CsCeO2 (P4/mmm, No. 123), +1% uniaxial strain along [001] by GGA-PBE → Fermi-surface average of v_F 0.948 10⁵ m/s, max. atomic spin moment m_s 0.455 μB, strain energy per atom 0.081 meV/atom, longitudinal stress in uniaxial tension (+) or compression (−) 0.280 GPa
ordered Sn0.25Si0.75C (Amm2, No. 38), +4.5% uniaxial strain along [001] by GGA-PBE → longest Si bond length in the first coordination shell 2.023 angstrom, mean strain normal to the load axis -1.063 %
KCuH2O2 (C2, No. 5) by GGA-PBEsol (remark: doubtful) → b lattice parameter 6.085 angstrom
hexagonal GST-147 (P-3m1, No. 164), -1.2% biaxial strain in the (0001) plane by LDA (VWN) → calculated minimum direct band gap 0.157 eV
RuCoSi4 (P4/mmm, No. 123), at 16 GPa by r²SCAN → mean atomic volume 12.7 Å3/atom
ordered Si0.5Sn0.5 (Fm-3m, No. 225) by DFT-LDA (remark: doubtful: it includes the strain energy of another functional's geometry) → energy difference ΔE with respect to the P3m1 phase 139.5 meV/atom
MgGeN2 (R3m), -1% biaxial strain in the (0001) plane by GGA-PBE → mean atomic volume 12.1 Å3/atom
ordered In0.5Ga0.25Al0.25Sb (P-4m2, No. 115), +2% uniaxial strain along [001] by r²SCAN → strain energy per atom 2.054 meV/atom, longitudinal stress in uniaxial tension (+) or compression (−) 1.047 GPa
ordered Mg0.5Zn0.5O (P3m1, No. 156), +0.75% biaxial strain in the (11-20) plane by GGA-PBE → calculated E_gap 1.67 eV [lab value: Mg0.5Zn0.5O (alloy): band gap = 4.5 eV (film)]
TaSiCSn (Pmm2, No. 25) by r²SCAN (remark: doubtful) → electronic density of states near the Fermi level (within about 0.2 eV) 0.587 states/eV per atom, Fermi-surface average of v_F 3.196 10⁵ m/s
ordered LiTa0.5Nb0.5O3 (C2/m, No. 12) by DFT-LDA → cell parameter a 4.991 angstrom, b lattice parameter 9.523 angstrom, c-axis lattice parameter 9.863 angstrom, crystallographic density D_x 5.586 g/cc, mean nearest-neighbour (NN) spacing 1.968 angstrom, conventional unit-cell parameter β 103.3 °
CoGe2 (I4/mmm) by RPBE → calculated E_gap 0.00 eV [lab value: CoGe2 (phase not stated): band gap = 0 eV (metallic, no gap)]
CoCu (P-6m2, No. 187), -2.4% biaxial strain in the (11-20) plane by r²SCAN → magnetic moment 0.88 μ_B/atom
Zr2VRu3Si3 (Amm2, No. 38) by MACE-MPA-0 (machine-learned potential) → bulk modulus 206 GPa
HfZrMoN3 (P3m1, No. 156), -1.2% biaxial strain in the (0001) plane by MACE-MPA-0 (machine-learned potential) → mean atomic volume 11.2 Å3/atom
MnTi2O4 (Fd-3m, No. 227) by SCAN → magnetic moment 0.43 μ_B/atom